Calculated properties

At the r2SCANh level, triclinic La8PdTa6WO32 (P1) shows a magnetic moment of 0.0 μB/atom.
At the DFT-HSE06 level, Zr7SnO16 (P-1) shows a calculated band gap of 4.8 eV.
At the DFT-PBEsol level, tetragonal BaSc4Ti22Tc24 (P4/mmm) shows a volume of 16 Å³/atom.
According to r2SCAN+rVV10, orthorhombic NiMnF8 (P21212) has a magnetic moment of 0.0 μB/atom.
According to r2SCAN+rVV10, monoclinic RbAg(OH)4 (C2/m) has a formation energy of -1.0 eV/atom.
At the DFT-r2SCAN level, FeCoGa6 (Cmmm) shows a density of 7.15 g/cm³, an energy above competing phases of -4 meV/atom, a cohesive energy of 3.45 eV/atom and a states at Fermi level of 0.10 per eV per atom.
At the DFT-r2SCAN level, the neutral iron vacancy (V_{Fe}) in orthorhombic Fe3Al2Si4 (Cmcm) shows a change of the net moment by a vacancy of 0.00 μB.
At the r2SCAN+rVV10 level, a (213) slab of scheelite-type AgReO4 shows a surface energy of 0.5 J/m2.
At the DFT-HSE06 level, orthorhombic Mg4(CN2)N2 (P212121) shows a magnetic moment of 0.0 μB/atom.
At the r2SCAN+rVV10 level, orthorhombic Sc4RuBr6 (Pbam) shows a volume of 28 Å³/atom.
At the r2SCAN+rVV10 level, a (001) slab of tetragonal KAlSi (P4/nmm) shows a surface energy of 0.2 J/m2.
According to DFT-r2SCAN, tetragonal Ba2Gd5Sb5Te2 (I4/mmm) has a magnetic moment of 0.0 μB/atom.
At the DFT-r2SCAN level, orthorhombic TcCu49Ge6 (Pmm2) shows a density of 9.10 g/cm³, an energy above competing phases of 34 meV/atom, a cohesive energy of 3.91 eV/atom and a states at Fermi level of 0.29 per eV per atom.
According to DFT-r2SCAN, CsY3Al4Te2 (P-6m2) has a shear modulus of 31 GPa and a Young's modulus of 76 GPa.
At the DFT-r2SCAN level, monoclinic PrCoSn2 (P21/m) shows a volume of 23 Å³/atom.
At the DFT-r2SCAN level, tetragonal Pr2AlO3N (I4mm) shows a shear modulus of 113 GPa and a Young's modulus of 283 GPa.